At the DFT (r2SCAN) level, an ordered alloy with Ga on 1 of 16 Ge sites in Ge in Fd-3m (neutral Ge15Ga cell of symmetry R3m, in tension along [111], other stresses relaxed) shows a distance between the Ge-Ge neighbours that the load stretches most (at 0% tensile strain) of 2.474 Å, a distance between the Ge-Ge neighbours that the load stretches most (at 1% tensile strain) of 2.486 Å, a distance between the Ge-Ge neighbours that the load stretches most (at 2.5% tensile strain) of 2.508 Å, a distance between the Ge-Ge neighbours that the load stretches most (at 5% tensile strain) of 2.549 Å, a distance between the Ge-Ge neighbours that the load stretches most (at 7.5% tensile strain) of 2.595 Å and a distance between the Ge-Ge neighbours that the load stretches most (at 10% tensile strain) of 2.650 Å.
At the RPBE on r2SCAN geometries level, Pd on C's site in W2C in P-31m (the lowest of the inequivalent sites) (remark: not checked against measurements) shows a solution energy (against bulk Pd and diamond) of 4.88 eV.
At the HISS level, an O vacancy near the interface of HfO2/SiO2 on Si(001) (3.6 Å into the amorphous HfO2 from interface 3, the second interface of SiO2 with HfO2, at a site bonded to 3 Hf, Fermi level at the VBM of Si, against O2 molecules) (remark: one site in one model; not converged with the cell's size; a lower structure may be missing; not checked against measurements) shows a formation energy (charge +2) of 5.29 eV.
According to DFT (r2SCAN), an In atom (neighbours O at 2.13, 2.14, 2.19 and 2.26 Å; nearest metal Zn at 2.84 Å; 2.88 Å from the defect) with the most spin in its sphere at an O vacancy holding one H (charge 0; as H on metal; the missing O was bonded to 2 In and 1 Ga; nearest metals Ga at 2.0 Å, In at 2.3 Å, In at 2.9 Å, Ga at 3.0 Å and In at 3.5 Å) in a-InGaZnO4 at a low density of 5.24 g/cm³ (remark: a learned potential made the glass; it may ionize in a larger cell; this form is never the stable one in HSE06) has a net s spin on the atom (in its PAW sphere) of 0.139 electrons, a net p spin on the atom (in its PAW sphere) of 0.070 electrons and a net d spin on the atom (in its PAW sphere) of 0.008 electrons.
According to PBEsol on HSE06 geometries, the Ag-Al pair (Ag(Zn)–Al(Zn)) in wurtzite zinc(II) oxide in P63mc, No. 186 (charge +1, spin 1/2, about C1 symmetry, nucleus: Zn with 4 O at 1.95 to 2.03 Å, 3.35 Å from the atom with the most spin) has a quadrupole coupling eQVzz/h of ⁶⁷Zn of 7.34 MHz and a net spin on the atom (in its Voronoi cell) of 0.010 electrons.
According to RPBE//rev-vdW-DF2, HCHO* dissociating to CH2* + O* on Ru(0001) at 3.1 Me-amd/nm² (1.59 nm² cell, Me-amd: N,N'-dimethylacetamidinate) (remark: not checked against measurements) has a reaction energy (each species adsorbed separately) of -1.06 eV.
According to r2SCAN-D4/SMD//B3LYP-D4 with no outer waters, the aqueous conversion of [Pb(C6H4O7)(H2O)]²⁻ (distorted seesaw, singlet, ligand bound by 1 alcohol O and 2 carboxyl O) to [Pb(C6H5O7)(OH)(H2O)]²⁻ (square pyramidal, singlet, ligand bound by 1 alcohol OH and 2 carboxyl O, protonated at coordinated alcohol O) (balanced by liquid water; ligand, in any protonation state: citrate) (remark: not checked against measurements) has a standard Gibbs energy change at 25 °C of 18.0 kJ/mol.
At the DFT (r2SCAN) level, S diffusion along the Σ19 (331)[1-10] symmetric tilt grain boundary in fcc Cu (remark: this method missed its lab check) shows a migration barrier of the pair of substitutional S and a vacancy on Cu sites (along [1-10]) of 0.50 eV, a migration barrier of the pair of substitutional S and a vacancy on Cu sites (along [11-6]) of 0.59 eV, a migration barrier of the S interstitial or interstitialcy (along [1-10]) of 0.47 eV and a migration barrier of the S interstitial or interstitialcy (along [11-6]) of 1.27 eV.
At the rev-vdW-DF2 level, an ordered monolayer of the phosphonic acid C11H23O3P (R-PO(OH)2 → RPO3H* + H*, R = undec-10-enyl, H* on a surface anion) on clean (10-10) facet of AlN (4.32 molecules per square nanometre, with 2 in the computational cell) (remark: not checked against measurements; protons moved, so the layer isn't quite the equation's product; the molecules pull a cation off the surface, and may etch it) shows a reaction energy per molecule (from the uncoated surface and the gas, negative if favourable) of -6.37 eV and a reaction energy per area (from the uncoated surface and the gas, negative if favourable) of -27.5 eV/nm².
At the ωB97M-V/SMD//B3LYP-D4 level, the second transition state in the aqueous cleavage of the Si-Br bond of Si(SiH3)3-Br (a cluster model of silicon after a halogen's etch) by acid hydrolysis with H3O⁺ (4 further explicit waters, etchant at 1 mol/L, associative path; at this point: Si-Br breaks and H transfer) shows a Si-Br Wiberg bond order (bond to the leaving group) of 0.19, an intrinsic atomic orbital charge on the central Si of 0.38 e and an intrinsic atomic orbital charge on the leaving Br of -0.67 e.
At the transition-state theory with Eckart tunneling on PW6B95-D3(BJ)//ωB97X-D3(BJ) level, the gas-phase ligand-exchange reaction Pt(CH2CHCH2)2 + Si2H6 → PtH(CH2CHCH2) + CH2CHCH2SiH2SiH3 (remark: not checked against measurements; a lower saddle may exist) shows a log10 of the rate constant in cm³ molecule⁻¹ s⁻¹ (100 °C, high-pressure limit) of -22.2, a log10 of the rate constant in cm³ molecule⁻¹ s⁻¹ (200 °C, high-pressure limit) of -20.3, a log10 of the rate constant in cm³ molecule⁻¹ s⁻¹ (300 °C, high-pressure limit) of -19.2 and a log10 of the rate constant in cm³ molecule⁻¹ s⁻¹ (400 °C, high-pressure limit) of -18.5.
According to harmonic transition-state theory on rev-vdW-DF2, (CH3)2NNH2* dissociating to CH3N(CH2)NH2* + H* on Rh(111) at 2.5 Me-amd/nm² (1.57 nm² cell, Me-amd: N,N'-dimethylacetamidinate) (remark: this method missed its lab check on clean surfaces' barriers; may be too fast, as any rise to the separated fragments isn't counted) has a log10 of the forward rate constant in s⁻¹ (200 °C) of 7.7, a log10 of the forward rate constant in s⁻¹ (300 °C) of 8.6 and a log10 of the forward rate constant in s⁻¹ (400 °C) of 9.3.
According to r2SCAN+rVV10, zinc-blende-type AlN alloyed with In and Y at cation fractions of 16.7% and 16.7%, respectively (zero external stress, random alloy modelled by one Al32In8Y8N48 SQS) has a volume per cation site of 24.45 Å³.
At the r2SCAN on r2SCAN+rVV10 geometries level, a free-standing (110) film of 8 cation layers cut from cubic (Fm-3m) ZrO2 (with 3 H2O taken up on each face per 36 Å² cell) (remark: not checked against measurements; the film left that phase as it relaxed, and what it became depends on the search; some molecules are loosely bound and turn easily; sensitive to the arrangement of H) shows a magnitude of the difference between its faces' vacuum levels of 1.26 eV.
At the r2SCAN+rVV10 level, zinc blende AlN with Ca on 25% of the cation sites and Sn on 25% of the cation sites (stress-free, one quasi-random Al24Ca12Sn12N48 cell) (remark: not checked against measurements) shows an energy relative to the wurtzite phase of 75.6 meV per formula unit.
According to r2SCAN+rVV10, the reaction O-H* + MgCp2 → O-Mg(C5H5)* + CpH (first ligand exchange) on amorphous SiO2 with 4.1 OH per nm² (1.45 nm² cell) (remark: one patch of a glass that a learned potential made; the reference surface relaxed to a lower form) has a H-C distance at the transition state (a bond that the reaction forms) of 1.39 Å, a Mg-O distance at the transition state (a bond that the reaction forms) of 2.00 Å, a O-H distance at the transition state (a bond that the reaction breaks) of 1.24 Å, a Mg-C distance at the transition state (a bond that the reaction breaks, shortest of 5) of 2.62 Å, a Mg-C distance at the transition state (a bond that the reaction breaks, longest of 5) of 3.65 Å and a lower bound on the transition state's imaginary frequency of 920 cm-1.
According to r2SCAN+rVV10, the etch step H2O2(g) → H2O (near the surface, with no covalent bond to it) + O (on a further Si), with the surface's Si-Si parted, and Si-H formed (the first reaction of H2O2 near the Si-Si back bond of (*Si)3Si(OH)) on Si(111), with one H on each top Si atom (1.15 nm² cell) has a change in the cell's outward dipole (at the transition state, from the surface before the step) of -0.18 e Å and a change in the cell's outward dipole (with the products adsorbed, from the surface before the step) of -0.29 e Å.
At the B3LYP-D4/C-PCM level, the aqueous oxidation of the Si-C bond of SiF3-CH2SiH3 (a cluster model of SiC or SiCO) by H2O2 with F⁻ (3 further explicit waters, etchant at 1 mol/L, its parts already together, multistep oxidation) (remark: this method missed its lab check) shows a Gibbs energy rise at 25 °C (between the two points that set ωB97M-V's barrier) of 101.5 kJ/mol.
At the r2SCAN on HSE06 geometries level, substitutional Co on the Ti site (Co(Ti)) in antiferrodistortive strontium titanium oxide (charge -1, spin 2, about C1 symmetry, nucleus: Ti with 6 O at 1.88 to 2.05 Å, 3.89 Å from the atom with the most spin) (remark: the ground state is unsure; some of the distortion may be the host's own) shows a net spin on the atom (in its Voronoi cell) of 0.013 electrons.
According to DFT (r2SCAN), substitutional C on the La site (C(La)) in hexagonal lanthanum(III) oxide (total magnetization (μB): 1 for q = -2, 2 for q = -3, metastable minimum for q = -2) (remark: one charge is never the lowest (negative U); the same atoms are lower as another defect; this method missed its lab check) has a transition level above valence band (-2/-3) of 2.76 eV and a transition level below conduction band (-2/-3) of 1.47 eV.
At the transition-state theory on r2SCAN+rVV10 level, the reaction Si-N + HCl → Si-Cl + H-N of one molecule with one Si-N bond in amorphous phase of Hf2Si2O5N2 (attack on Si bonded to 3 O and 1 N, at one 1.7 Å bond chosen for a low-energy TS, the leaving N linked to 2 Si and 2 Hf with angles of 88°, 121° and 142° to that bond) (remark: not checked against measurements; a learned potential made the glass; may be several orders of magnitude too high; the search is unsure in glasses with a metal; the highest of 2 saddles; includes the molecule's move from another atom, where it may react more easily; the attacked bond doesn't fully break; no tunnelling or back reaction) shows a log10 of the rate constant in s⁻¹ (once the molecule is beside the bond, 25 °C) of 4.0.
At the DFT (r2SCAN) level, Al on B's site next to B on N's site in h-BN in P63/mmc (at the measured lattice, charge +2) shows a Bader charge of N (one atom 3.4 Å from the defect's centre) of -2.22 e, a Bader charge of B (one atom 3.5 Å from the defect's centre) of 2.21 e and a Bader charge of B (one atom 3.6 Å from the defect's centre) of 2.21 e.
According to HISS, the complex of Br with a Si dangling bond (three Si neighbors) in the vicinity of the Si(001)/HfO2 interface (0.6 Å deep in Si, interface 1, top HfO2/Si(001) interface) (remark: one site in one model; a nearby site is lower; a lower state of another sort isn't counted; the site was built around H, so may be tight; a lower structure may be missing; not checked against measurements) has a binding energy (positive if bound) relative to a free Br atom (Fermi level at the VBM of Si) of 2.06 eV.
According to HSE06 ΔSCF, an O atom (bonded to 2 Si at 1.63 to 1.64 Å with an angle of 166°; 2.8 Å from the defect's centre; 2.8 Å into the amorphous SiO2 from the Si/SiO2 interface at the channel's upper face) at interstitial H (charge 0; spin moment 1 μB; 1.3 Å into the amorphous SiO2 from the Si/SiO2 interface at the channel's upper face) in a stack of (001) silicon with ZrO2 over an interlayer of SiO2 (remark: atoms' shifts narrowly missed their lab check; one small model of the interface; the mean of any spin-split line) has a core-level O 1s binding-energy shift (relative to the mean line inside the amorphous SiO2 on the channel's upper face without the defect) of -0.04 eV.